HISS run on nitrogen substituting for oxygen in amorphous InGaZnO4 with a low density of 4.75 g/cm³, at an O site originally bonded to Ga at 1.82 Å, In at 2.06 Å, In at 2.11 Å (remark: a learned potential made the glass; not checked against measurements, and a related check on crystals missed; one site in one model) finished: O vacancy filling energy relative to ½N2 (q = 0 empty, q = -1 filled, EF at the CBM, negative if exothermic) = 0.47 eV, O vacancy filling energy relative to ½N2 (q = +2 empty, q = -1 filled, EF at the CBM, negative if exothermic) = -0.36 eV
r²SCAN run on single N-for-O substitution in an amorphous oxide with cation composition In:Ga:Zn = 5:1:6, at an O site originally bonded to Zn at 1.99 Å, In at 2.05 Å, Zn at 2.12 Å, In at 2.31 Å (remark: a learned potential made the glass; not checked against measurements, and a related check on crystals missed; one site in one model; in a larger cell the conduction band may take its electrons) finished: O vacancy filling energy relative to ½N2 (q = 0 empty, q = -1 filled, EF at the CBM, negative if exothermic) = 1.35 eV, O vacancy filling energy relative to ½N2 (q = +2 empty, q = -1 filled, EF at the CBM, negative if exothermic) = 1.46 eV
HSE run on single F-for-O substitution in an amorphous oxide with cation composition In:Ga:Zn = 3:2:1, at an O site originally bonded to Ga at 1.88 Å, Zn at 1.98 Å, In at 2.36 Å, In at 2.58 Å (remark: a learned potential made the glass; not checked against measurements; one site in one model) finished: O vacancy filling energy relative to ½F2 (q = 0 empty, q = +1 filled, EF at the CBM, negative if exothermic) = -4.87 eV, O vacancy filling energy relative to ½F2 (q = +2 empty, q = +1 filled, EF at the CBM, negative if exothermic) = -4.87 eV
HISS run on substitutional F on the O site in amorphous In-Ga-O (In:Ga = 2:1), at an O site originally bonded to Ga at 1.86 Å, Ga at 1.94 Å, In at 2.26 Å (remark: a learned potential made the glass; not checked against measurements; one site in one model) finished: O vacancy filling energy relative to ½F2 (q = 0 empty, q = +1 filled, EF at the CBM, negative if exothermic) = -5.24 eV, O vacancy filling energy relative to ½F2 (q = +2 empty, q = +1 filled, EF at the CBM, negative if exothermic) = -4.01 eV
HSE06 (relaxed in HSE06) run on F on O's site in amorphous In-Ga-Zn oxide (In:Ga:Zn = 2:1:3), at an O site originally bonded to Zn at 1.89 Å, In at 2.05 Å, In at 2.12 Å (remark: a learned potential made the glass; not checked against measurements; one site in one model) finished: O vacancy filling energy relative to ½F2 (q = 0 empty, q = +1 filled, EF at the CBM, negative if exothermic) = -4.81 eV, O vacancy filling energy relative to ½F2 (q = +2 empty, q = +1 filled, EF at the CBM, negative if exothermic) = -4.54 eV
HSE run on F on O's site in amorphous In-Zn oxide (In:Zn = 2:1), at an O site originally bonded to Zn at 2.07 Å, Zn at 2.10 Å, In at 2.17 Å, In at 2.32 Å (remark: a learned potential made the glass; not checked against measurements; one site in one model) finished: O vacancy filling energy relative to ½F2 (q = +2 empty, q = +1 filled, EF at the CBM, negative if exothermic) = -3.91 eV
r²SCAN run on single N-for-O substitution in an amorphous oxide with cation composition In:Ga:Zn = 3:1:1, at an O site originally bonded to Ga at 1.87 Å, In at 2.18 Å, In at 2.25 Å, In at 2.30 Å (remark: a learned potential made the glass; not checked against measurements, and a related check on crystals missed; one site in one model) finished: O vacancy filling energy relative to ½N2 (q = 0 empty, q = -1 filled, EF at the CBM, negative if exothermic) = 0.18 eV, O vacancy filling energy relative to ½N2 (q = +2 empty, q = -1 filled, EF at the CBM, negative if exothermic) = 0.49 eV
HSE run on substitutional N on the O site in amorphous In-Ga-O (In:Ga = 1:5), at an O site originally bonded to Ga at 1.91 Å, Ga at 2.06 Å, Ga at 2.07 Å, In at 2.33 Å (remark: a learned potential made the glass; not checked against measurements, and a related check on crystals missed; one site in one model) finished: O vacancy filling energy relative to ½N2 (q = 0 empty, q = -1 filled, EF at the CBM, negative if exothermic) = -0.72 eV, O vacancy filling energy relative to ½N2 (q = +2 empty, q = -1 filled, EF at the CBM, negative if exothermic) = -1.05 eV
HSE run on substitutional F on the O site in amorphous In-Zn-O (In:Zn = 1:3), at an O site originally bonded to Zn at 1.99 Å, Zn at 2.02 Å, In at 2.13 Å, In at 2.30 Å (remark: a learned potential made the glass; not checked against measurements; one site in one model) finished: O vacancy filling energy relative to ½F2 (q = 0 empty, q = +1 filled, EF at the CBM, negative if exothermic) = -3.99 eV, O vacancy filling energy relative to ½F2 (q = +2 empty, q = +1 filled, EF at the CBM, negative if exothermic) = -3.72 eV
DD-PBE0 run on substitutional F on the O site in amorphous In-Zn-O (In:Zn = 1:2), at an O site originally bonded to Zn at 1.95 Å, Zn at 1.98 Å, In at 2.17 Å, In at 2.28 Å (remark: a learned potential made the glass; not checked against measurements; one site in one model) finished: O vacancy filling energy relative to ½F2 (q = 0 empty, q = +1 filled, EF at the CBM, negative if exothermic) = -4.53 eV, O vacancy filling energy relative to ½F2 (q = +2 empty, q = +1 filled, EF at the CBM, negative if exothermic) = -3.18 eV
HSE run on N on O's site in amorphous In-Ga-Zn oxide (In:Ga:Zn = 1:2:1), at an O site originally bonded to Zn at 1.93 Å, Zn at 1.94 Å, Zn at 2.01 Å, Ga at 2.02 Å (remark: a learned potential made the glass; not checked against measurements, and a related check on crystals missed; one site in one model) finished: O vacancy filling energy relative to ½N2 (q = 0 empty, q = -1 filled, EF at the CBM, negative if exothermic) = 0.69 eV, O vacancy filling energy relative to ½N2 (q = +2 empty, q = -1 filled, EF at the CBM, negative if exothermic) = 0.95 eV
HSE run on substitutional N on the O site in amorphous Ga-Zn-O (Ga:Zn = 1:5), at an O site originally bonded to Zn at 1.89 Å, Zn at 1.94 Å, Zn at 1.96 Å, Zn at 2.19 Å (remark: a learned potential made the glass; not checked against measurements, and a related check on crystals missed; one site in one model) finished: O vacancy filling energy relative to ½N2 (q = 0 empty, q = -1 filled, EF at the CBM, negative if exothermic) = 0.68 eV, O vacancy filling energy relative to ½N2 (q = +2 empty, q = -1 filled, EF at the CBM, negative if exothermic) = -0.11 eV